We ran PBE0-D3(BJ)//ωB97X-D3(BJ) on the gas-phase protolysis Pt(MeCp)(CH3)3 + CH3CH2OH → Pt(CH3CH2O)(MeCp)(CH3)2 + CH4 (remark: the same calculation in ωB97M-V missed its lab check on activation energies) and found that its enthalpy of activation at 298 K (singlet pathway, from separated reactants) is 162.1 kJ/mol.
We ran r²SCAN+rVV10 on the etch step (*N)2(*NH)Si(OH) + H2O(g) → (*N)(*NH)Si(OH)2 + *NH (H2O breaking the Si-N back bond (to *N), with a neighbouring group of the surface as the proton's relay) on β-Si3N4(0001) with 6.0 OH and 6.0 NH per nm² (1.50 nm² cell) (remark: the surface is metastable, as it has a lower form) and found that its newly formed Si–O bond distance in the product state is 1.65 Å, its newly formed O–H bond distance in the product state is 0.96 Å and its newly formed N–H bond distance in the product state is 1.01 Å.
When the band of the torsion of CH3 bonded to Si (mixed with the skeletal bend at OH bonded to two Al; 3 modes per cell) at the reacting site before the step O-SiMe3* + ZnEt2 → O-ZnEt* + SiMe3Et (earlier: SiMe3(NMe2) binds at O-H and loses NMe2 as HNMe2) on hydroxylated α-Al₂O₃(0001) slab bearing 15.3 bridging OH per square nanometer of surface (1.4 nm² per periodic cell) is calculated with r²SCAN+rVV10 (remark: not checked against measurements; less sure, as it couples to atoms that were held), the out-of-plane IR intensity per cell is 8.4 km/mol.
When the formation of CoH(PF₃)₃* and PF₃* from CoH(PF₃)₄* on the Si-terminated (111) face of CoSi₂ precoated with silicon at 16.1 at./nm² (slab cell with a surface area of 1.49 nm²) is calculated with harmonic transition-state theory on rev-vdW-DF2 (remark: this method missed its lab check on clean surfaces' barriers; the barrier may be too high, as the path starts above the reactants' lowest state; the saddle is mainly another motion than the bond's breaking; may be too fast, as any rise to the separated fragments isn't counted), the lg(k_fwd/s⁻¹) at 200 °C is 1.7, the lg(k_fwd/s⁻¹) at 300 °C is 3.4, the lg(k_fwd/s⁻¹) at 400 °C is 4.6 and the reactive sticking coefficient at 300 °C (log10) is -10.0.